Calculations on the (011̄2) face of Sc₃Ru₃RhSn (R3̄m) with r2SCAN yield a specific surface energy of 2.23 J m⁻².